Simulation summary

r2SCAN gives Ag migration by the interstitial mechanism in Ta2AlC (P63/mmc) (remark: not checked against measurements) a migration energy in the (001) plane of 0.34 eV and a highest saddle-point energy along the Ag diffusion path relative to bulk Ag of 2.66 eV.
optB86b-vdW on r2SCAN geometries gives diffusion of interstitial La in tungsten mononitride (Pm-3m) (remark: not checked against measurements; a lower resting form isn't counted; a structure wasn't relaxed in its final electronic state; a lower path may be missing) an activation energy for migration in three dimensions of 5.57 eV and a highest saddle-point energy along the La diffusion path relative to bulk La of 8.76 eV.
PBEsol gives diffusion of the pair of substitutional S and a vacancy on Si sites along the Σ3 (112)[1-10] symmetric tilt grain boundary in fluorite CoSi2 (remark: not checked against measurements) a ΔE_m ([1-10]) of 1.45 eV, a ΔE_m ([11-1]) of 2.24 eV, a lowest activation energy for migration along the boundary minus that in the bulk of -0.42 eV and a migration barrier in the easiest direction minus the bulk's, plus the segregation energy of -1.35 eV.
r2SCAN gives diffusion of the pair of substitutional C and a vacancy on Si sites in bulk C11b WSi2 (remark: not checked against measurements) an E_m of 1.73 eV.
RPBE on r2SCAN geometries gives vacancy-mediated Os diffusion in dimolybdenum carbide (Pbcn) (substituting for Mo, with an Mo vacancy partner, cell setting a < c < b) (remark: not checked against measurements; activation energies built on it missed their lab check) a migration energy in the (010) plane of 2.74 eV, an upper bound on the migration barrier for three-dimensional diffusion of 2.83 eV and a highest saddle-point energy for solute jumps, relative to the most stable solute–vacancy pair of 2.49 eV.
PBEsol predicts that diffusion of the pair of substitutional W and a vacancy on Al sites along the (211) twin boundary in θ-CuAl2 (remark: not checked against measurements; a lower path may exist) has a ΔE_m ([01-1]) of 1.61 eV, a migration energy in the plane, orthogonal to [01-1] of 1.61 eV, a lowest activation energy for migration along the boundary minus that in the bulk of 0.43 eV and a migration barrier in the easiest direction minus the bulk's, plus the segregation energy of -0.59 eV.
optB86b-vdW on r2SCAN geometries gives Pd migration by the vacancy mechanism in ZrC (Fm-3m) (on Zr's site, paired with a vacancy of Zr) (remark: not checked against measurements; a lower path may be missing; activation energies built on it missed their lab check) an activation energy for migration in three dimensions of 4.59 eV and a highest saddle-point energy for solute jumps, relative to the most stable solute–vacancy pair of 4.36 eV.
r2SCAN gives vacancy-mediated Sb diffusion in aluminum (Fm-3m) (substitutional on the Al site, paired with V_Al) (remark: not checked against measurements) an activation energy for migration in three dimensions of 0.82 eV, a highest saddle-point energy for solute jumps, relative to the most stable solute–vacancy pair of 0.40 eV and an impurity–vacancy binding energy (positive if attractive) of 0.38 eV.
optB86b-vdW on r2SCAN geometries predicts that Cd migration by the vacancy mechanism in Ta2N (P-31m) (on Ta's site, paired with a vacancy of Ta) (remark: not checked against measurements; activation energies built on it missed their lab check) has a migration energy in the (001) plane of 3.88 eV, an upper bound on the migration barrier for three-dimensional diffusion of 4.43 eV and a highest saddle-point energy for solute jumps, relative to the most stable solute–vacancy pair of 0.92 eV.
optB86b-vdW on r2SCAN geometries gives Fe migration by the vacancy mechanism in RuSi (Pm-3m) (on Ru's site, paired with a vacancy of Ru) (remark: not checked against measurements; an upper bound; activation energies built on it missed their lab check) an activation energy for migration in three dimensions of 3.70 eV and a highest saddle-point energy for solute jumps, relative to the most stable solute–vacancy pair of 3.26 eV.
optB86b-vdW on r2SCAN geometries gives vacancy-mediated Mg diffusion in Ti2AlC (P6_3/mmc) (substitutional on the Al site, paired with V_Al) (remark: not checked against measurements; activation energies built on it missed their lab check) a migration energy in the (001) plane of 0.80 eV and a highest saddle-point energy for solute jumps, relative to the most stable solute–vacancy pair of 0.74 eV.
RPBE on r2SCAN geometries predicts that Fe migration by the vacancy mechanism in V2AlC (P63/mmc) (on Al's site, paired with a vacancy of Al) (remark: not checked against measurements; activation energies built on it missed their lab check) has a migration energy in the (001) plane of 0.87 eV and a highest saddle-point energy for solute jumps, relative to the most stable solute–vacancy pair of 0.87 eV.
r2SCAN predicts that vacancy-mediated Os diffusion in niobium disilicide (P6_222) (substitutional on the Nb site, paired with V_Nb) (remark: not checked against measurements; an upper bound; activation energies built on it missed their lab check) has a migration barrier E_m (∥ [001]) of 5.30 eV, an upper bound on the migration barrier for three-dimensional diffusion of 5.63 eV and a highest saddle-point energy for solute jumps, relative to the most stable solute–vacancy pair of 4.72 eV.
optB86b-vdW on r2SCAN geometries gives Ga migration by the vacancy mechanism in RuAl (Pm-3m) (on Ru's site, paired with a vacancy of Ru) (remark: not checked against measurements; an upper bound; activation energies built on it missed their lab check) an activation energy for migration in three dimensions of 2.37 eV and a highest saddle-point energy for solute jumps, relative to the most stable solute–vacancy pair of 2.08 eV.
PBEsol on r2SCAN geometries gives Ga migration by the vacancy mechanism in WC (P-6m2) (on C's site, paired with a vacancy of C) (remark: not checked against measurements; activation energies built on it missed their lab check) a migration energy in the (001) plane of 3.17 eV, an upper bound on the migration barrier for three-dimensional diffusion of 6.06 eV and a highest saddle-point energy for solute jumps, relative to the most stable solute–vacancy pair of 2.05 eV.
RPBE predicts that diffusion of the pair of substitutional Ti and a vacancy on Ni sites in bulk CsCl-type NiAl (remark: not checked against measurements) has an E_m of 2.47 eV.
RPBE predicts that diffusion of the pair of substitutional Sb and a vacancy on Si sites in bulk tetragonal MoSi2 (remark: the same calculation in r2SCAN missed its lab check) has an E_m of 0.89 eV.
r2SCAN predicts that diffusion of interstitial K in anatase titanium dioxide (path: the lowest for long-range travel, charge +1) (remark: not checked against measurements) has a migration energy of 0.80 eV, a migration volume (positive if pressure raises the barrier) of 2.6 Å^3, a strain derivative of the migration barrier for biaxial strain in the (001) plane (tensile positive) of -101 meV/%, a (∂E_m/∂ε)_min over orientations, uniaxial stress along [100], tension positive of -211 meV/% and a largest (most positive) strain coefficient of the migration energy among orientations, under uniaxial tension along [100] of 129 meV/%.
r2SCAN gives diffusion of the pair of substitutional Sb and a vacancy on Si sites along the (113) twin boundary in C54 TiSi2 (with a the shortest axis and c the longest) (remark: not checked against measurements) a ΔE_m ([1-10]) of 1.99 eV, a migration energy in the plane, orthogonal to [1-10] of 2.57 eV, a lowest activation energy for migration along the boundary minus that in the bulk of 1.09 eV and a migration barrier in the easiest direction minus the bulk's, plus the segregation energy of -1.45 eV.
DD-r2SCAN gives diffusion of interstitial Pt in CuAu-I ordered InGaAs2 (an ordered alloy, path: the lowest for long-range travel, charge 0) (remark: not checked against measurements) a migration energy of 0.70 eV.
DD-PBE0 predicts that diffusion of the pair of substitutional As and a vacancy on Si sites along the Σ9 (221)[1-10] symmetric tilt grain boundary in diamond-cubic Si (with charge 0) (remark: not checked against measurements) has a ΔE_m ([11-4]) of 1.49 eV.
PBEsol on r2SCAN geometries gives Co migration by the vacancy mechanism in OsAl (Pm-3m) (on Al's site, paired with a vacancy of Al) (remark: not checked against measurements; an upper bound; activation energies built on it missed their lab check) an activation energy for migration in three dimensions of 4.07 eV and a highest saddle-point energy for solute jumps, relative to the most stable solute–vacancy pair of 1.99 eV.
optB86b-vdW on r2SCAN geometries predicts that vacancy-mediated In diffusion in niobium nitride (P-6m2) (substitutional on the Nb site, paired with V_Nb) (remark: not checked against measurements; activation energies built on it missed their lab check) has a migration energy in the (001) plane of 3.08 eV, an upper bound on the migration barrier for three-dimensional diffusion of 3.34 eV and a highest saddle-point energy for solute jumps, relative to the most stable solute–vacancy pair of 1.35 eV.
PBEsol on r2SCAN geometries gives Rh migration by the vacancy mechanism in Ni2Al3 (P-3m1) (on Ni's site, paired with a vacancy of Ni) (remark: not checked against measurements; activation energies built on it missed their lab check) a migration energy in the (001) plane of 2.67 eV, an upper bound on the migration barrier for three-dimensional diffusion of 2.74 eV and a highest saddle-point energy for solute jumps, relative to the most stable solute–vacancy pair of 2.74 eV.